Simulation summary

Q: What does LDA give for TiVO4 (I-4m2) (-1% biaxial strain in the (110) plane)?
A: The computed band gap is 0.0 eV.

Q: What does revTPSS give for LaBiAl2O6 (P-3m1, trigonal)?
A: The hole mass (harmonic mean over directions) is 1.889 m_e.

Task: estimate the PBEsol result for SnV2CGe2 (I-4m2) (on the lattice of SnSi2CGe2).
Answer: density of states within about 0.2 eV of the Fermi level 0.764 states/eV per atom

Task: estimate the vdW-DF-cx result for an ultrathin sheet of W2S3Se (uniaxial ε = +2% along the shortest lattice translation).
Answer: energy relative to the unstrained cell 4.768 meV/atom and uniaxial stress, positive in tension 2.630 N/m

Task: estimate the PET-OMAD-S (machine-learned potential) result for InGa3Sb2N6 (P3m1, trigonal).
Answer: volume 14 Å³/atom

Task: estimate the r2SCAN result for Sr3Zr2O7 (I4/mmm, tetragonal).
Answer: density 5.141 g/cm³, mean distance to the nearest neighbour 2.202 Å, lattice constant a 4.141 Å, lattice constant c 20.99 Å and mean distance from the Zr site to its 6 nearest neighbours 2.077 Å

Task: estimate the PBEsol result for ReSb4 (P-1) (+1% biaxial strain in the (100) plane).
Answer: volume 26 Å³/atom

Q: What does MACE-MPA-0 (machine-learned potential) give for TiCoPtAl (Pmmm)?
A: The formation energy is -0.7 eV/atom.